DFT results

Ti2Nb2Ru [I4/mmm] by PET-OMat-S (machine-learned potential) (remark: without LO-TO splitting) => maximum zone-center phonon frequency (no LO-TO splitting) 305 cm⁻¹
RbK2ReO4 [I-4], +0.8% equibiaxial strain in (001) by hybrid DFT (HSE06) (remark: without LO-TO splitting) => maximum zone-center phonon frequency (no LO-TO splitting) 878 cm⁻¹
AgLi2PS4 [I-42m] by DFT (r2SCAN) (remark: without LO-TO splitting) => maximum zone-center phonon frequency (no LO-TO splitting) 526 cm⁻¹
Mg4CdS5 [R3m] by PET-MAD-S 1.6 (machine-learned potential) (remark: without LO-TO splitting) => maximum zone-center phonon frequency (no LO-TO splitting) 413 cm⁻¹
TiNbMoAl [P4mm], under +1.8% shear between [001] and [110] by DFT (r2SCAN) (remark: without LO-TO splitting) => maximum zone-center phonon frequency (no LO-TO splitting) 317 cm⁻¹
K2ZnGeCl6 [R3], +3% (10-10) biaxial strain, out-of-plane dimension fixed by hybrid DFT (HSE06) (remark: without LO-TO splitting) => maximum zone-center phonon frequency (no LO-TO splitting) 343 cm⁻¹
Cs2Li4Br5Cl [I-42m], under +2.4% shear between [100] and [001] by DFT (PBEsol) (remark: without LO-TO splitting) => maximum zone-center phonon frequency (no LO-TO splitting) 377 cm⁻¹
La3SnO [Pm-3m], +1.6% biaxial strain in the (001) plane by DFT (PBEsol) (remark: without LO-TO splitting) => maximum zone-center phonon frequency (no LO-TO splitting) 367 cm⁻¹
AlInGa2N2As2 [Pm], +4.5% biaxial strain in the (001) plane by DFT (PBEsol) (remark: without LO-TO splitting) => maximum zone-center phonon frequency (no LO-TO splitting) 530 cm⁻¹
CdPt5P [P4/mmm] by DFT (r2SCAN) (remark: without LO-TO splitting) => maximum zone-center phonon frequency (no LO-TO splitting) 323 cm⁻¹
SnCdS2 [P3m1], same cell size and shape as SnHgS2 by PET-MAD-S 1.6 (machine-learned potential) (remark: without LO-TO splitting) => maximum zone-center phonon frequency (no LO-TO splitting) 347 cm⁻¹
NbAl [Cmcm] by DFT (PBEsol) (remark: without LO-TO splitting) => maximum zone-center phonon frequency (no LO-TO splitting) 472 cm⁻¹
La2Ni2GeP [P-6m2] by DFT (PBEsol) (remark: without LO-TO splitting) => maximum zone-center phonon frequency (no LO-TO splitting) 273 cm⁻¹
ScGa3Al2N6 [P-4m2] by DFT (PBEsol) (remark: without LO-TO splitting) => maximum zone-center phonon frequency (no LO-TO splitting) 772 cm⁻¹
TaPtAl [I4mm] by DFT (PBEsol) (remark: without LO-TO splitting) => maximum zone-center phonon frequency (no LO-TO splitting) 353 cm⁻¹
GeAsSe [Pnna], uniaxial strain ∥ [010]: +2.25% by r²SCAN+D3(BJ) (remark: without LO-TO splitting) => maximum zone-center phonon frequency (no LO-TO splitting) 321 cm⁻¹
BaAg2SeTe [P3m1] by PET-OMAD-S (machine-learned potential) (remark: without LO-TO splitting) => maximum zone-center phonon frequency (no LO-TO splitting) 145 cm⁻¹
CoNi3Ag2 [P2/m] by DFT (PBEsol) (remark: without LO-TO splitting) => maximum zone-center phonon frequency (no LO-TO splitting) 280 cm⁻¹
LaNiIn2Si [Imm2] by DFT (r2SCAN) (remark: without LO-TO splitting) => maximum zone-center phonon frequency (no LO-TO splitting) 313 cm⁻¹
NaAcSbH [P-6m2], +2% [0001] uniaxial strain, lateral dimensions fixed by DFT (r2SCAN) (remark: without LO-TO splitting) => maximum zone-center phonon frequency (no LO-TO splitting) 798 cm⁻¹
Sc2Cd [Cmcm], same cell size and shape as Sc2Zn by DFT (r2SCAN) (remark: without LO-TO splitting) => maximum zone-center phonon frequency (no LO-TO splitting) 268 cm⁻¹
YPdHgGe2 [I-4m2] by DFT (PBEsol) (remark: without LO-TO splitting) => maximum zone-center phonon frequency (no LO-TO splitting) 282 cm⁻¹
ordered In0.5Al0.5Bi [P-4m2] by PET-OMAD-S (machine-learned potential) (remark: without LO-TO splitting) => maximum zone-center phonon frequency (no LO-TO splitting) 280 cm⁻¹
Bi2As2STe5 [R3m] by r²SCAN+rVV10 (remark: without LO-TO splitting) => maximum zone-center phonon frequency (no LO-TO splitting) 224 cm⁻¹
La2FeZnO6 [R-3] by hybrid DFT (HSE06) (remark: without LO-TO splitting) => maximum zone-center phonon frequency (no LO-TO splitting) 707 cm⁻¹
NaBC [P-6m2] by DFT (PBEsol) (remark: without LO-TO splitting) => maximum zone-center phonon frequency (no LO-TO splitting) 1071 cm⁻¹
LiC2N3 [Cmcm] by HSE06+D3 (remark: without LO-TO splitting) => maximum zone-center phonon frequency (no LO-TO splitting) 2448 cm⁻¹
AlIn2Te2S2 [Cm] by DFT (PBEsol) (remark: without LO-TO splitting) => maximum zone-center phonon frequency (no LO-TO splitting) 305 cm⁻¹
ScNbO4 [C2/m] by MACE-MPA-0 (machine-learned potential) (remark: without LO-TO splitting) => maximum zone-center phonon frequency (no LO-TO splitting) 839 cm⁻¹
In2GeTe [I-42d] by DFT (PBEsol) (remark: without LO-TO splitting) => maximum zone-center phonon frequency (no LO-TO splitting) 238 cm⁻¹
HfPb2GeO8 [Cmm2] by PET-OMAD-S (machine-learned potential) (remark: without LO-TO splitting) => maximum zone-center phonon frequency (no LO-TO splitting) 723 cm⁻¹
CuAlTe2 [R3m], uniaxial strain ∥ [1-100]: +4.5% by DFT (PBEsol) (remark: without LO-TO splitting) => maximum zone-center phonon frequency (no LO-TO splitting) 353 cm⁻¹